First-principles data

compound	space group	case	lab value	method	remark	result
NiSe4Y5	I4/m	+1.6% biaxial strain parallel to (001)	-	r²SCAN+rVV10	-	density of states within about 0.2 eV of the Fermi level 0.703 states/eV per atom; energy relative to the unstrained cell 6.510 meV/atom; mean in-plane stress, positive in tension 2.570 GPa
B4 MgSe	-	-1.5% uniaxial strain parallel to [1-100]	-	DFT-PBEsol	-	mean transverse strain 0.551 %
KIn2TiCl6	R3	-	-	DFT-r2SCAN	-	density of states within about 0.2 eV of the Fermi level 0.495 states/eV per atom; spin polarisation near the Fermi level 100 %; largest spin moment on one atom 0.911 μB
GdNiPb2	P4/nmm	-	-	DFT-PBEsol	-	volume 23 Å³/atom
AlCu2GaSSe3	P1	-	-	DFT-PBEsol	-	hole mass (harmonic mean over directions) 0.282 m_e; shear modulus (Hill average) 31.63 GPa; Young's modulus (Hill average) 83.31 GPa; Poisson's ratio (Hill average) 0.317; longitudinal speed of sound in a polycrystal 4.872 km/s
Gd2InPd6	P-3m1	+1.5% uniaxial strain parallel to [0001]	-	DFT-PBEsol	-	net moment 1.6 μB/atom
NpPt2	Fd-3m	-	-	DFT-PBEsol	-	elastic constant C12 149.9 GPa; elastic constant C44 99.44 GPa; Poisson's ratio (Hill average) 0.306; longitudinal speed of sound in a polycrystal 4.078 km/s; transverse speed of sound in a polycrystal 2.154 km/s; elastic Debye temperature 272.9 K
Ag4SSe3Te4Y4	Pm	shear strain of +1.8% between the [001] and [010] directions	-	DFT-r2SCAN	-	calculated band gap 1.8 eV
NiPt3Se4	Fmmm	-	-	DFT-r2SCAN	-	density of states within about 0.2 eV of the Fermi level 0.272 states/eV per atom
GeSiTi	P2/c	under biaxial strain of -4.5% in the (010) plane, other dimensions fixed	-	DFT-r2SCAN	-	mean distance to the nearest neighbour 2.510 Å; shortest distance from Ti to its first shell of neighbours 2.515 Å; longest distance from Ti to its first shell of neighbours 3.179 Å
MgZn5O6	C222	+0.8% biaxial strain in the (010) plane	-	DFT-PBEsol	-	mean electron mass 0.17 m_e
L12 Mn3Ge	Pm-3m	+1.6% biaxial strain in the (111) plane	unstrained Mn3Ge (D0_22, I4/mmm): saturation moment per atom 0.23 μB (298 K, composition Mn3.4Ge)	GAM	-	net moment 2.8 μB/atom
MgPb2S6Sn3	C2/m	-	-	PET-MAD-S 1.6 (machine-learned potential)	-	lowest optical phonon at the zone centre (negative if imaginary) -69.69 cm⁻¹
As2Cr	Pnnm	-	-	PBEsol+SOC	not the ground state	net moment 0.7 μB/atom
Fe2Nb3V3	Fmmm	Fmmm-type order, 75% pairs of dissimilar atoms	-	PET-OMat-S (machine-learned potential)	-	energy of formation 0.0 eV/atom
Ge2STe	R3m	-	-	DFT-r2SCAN	doubtful: it relaxed to a cell whose proportions differ from the given one's by over 8%; without LO-TO splitting	top optical phonon 235 cm-1